## Nb4C5 (space group P4/mmm)
r²SCAN results
formation enthalpy: -0.23 eV atom⁻¹

## (131) LaNiSn2 surface (space group Cmcm)
r²SCAN results
r²SCAN adsorption energy E_ads of molecularly adsorbed CH4: -0.23 eV

## Nb2CSe2 (space group P-3c1)
r²SCAN+rVV10 results
depth of the highest occupied state below the vacuum level in an isolated layer: 5.26 eV
vacuum potential step across an isolated monolayer: 0.00 eV
theoretical band gap shift of the free-standing single layer relative to the bulk: 0.00 eV
net sheet magnetisation of a free-standing layer: 0 μB per nm²
exfoliation energy per unit area: 20.7 meV/Å²

## NaLa2Th3 (space group P-3m1)
r²SCAN results
volume: 34.5 Å³/atom

## KNi2P4 (space group I4/mmm)
r²SCAN results
theoretical energy gap: 0.00 eV

## (102) CdGa2SiP4 surface (space group I-42m)
r²SCAN results
E_vac − E_VBM: 5.62 eV

## Y3CuSiSe7 (space group P6_3), As at the Se position
the study of a defect (r²SCAN, against HSE06's band edges) results
defect formation energy at mid-gap under the most favorable growth conditions: 0.96 eV
acceptor PL peak energy: 1.40 eV

## (01-12) AlTi6O3 surface (space group P-3m1)
r²SCAN results
surface formation energy: 1.69 J/m^2

## (001) Ti2V10W3Ag5 surface (space group P4/mmm), slab: large
learned potential, on a structure that it relaxed and DFT didn't results
O adsorption energy from a machine-learned potential (geometry optimized with that potential, not DFT): 1.79 eV

## CuGaAlO2(PO4) (space group Cc), (11-1) surface plane
r²SCAN results
surface formation energy: 0.80 J/m^2

## Zn15Sn8RuO32 (space group C2/m)
r²SCANh results
formation enthalpy: -1.69 eV atom⁻¹

## K3PtHS2O6Cl2 (space group Cmc2_1)
G0W0@r²SCAN results
min. E_g^dir (G0W0, r2SCAN start): 6.09 eV
smallest vertical gap minus band gap by single-shot GW on r2SCAN orbitals: 0.07 eV

## β-K2SO4-type barium orthosilicate
r²SCAN results
magnetization M: 0.00 μ_B/atom

## scandium aluminate (space group R3c)
r²SCAN results
theoretical energy gap: 5.26 eV

## NaAl7ON7H (space group C2/m)
HSE results
theoretical energy gap: 4.78 eV

## Ga24NbB7N32 (space group P1)
HSE results
formation enthalpy: -0.51 eV atom⁻¹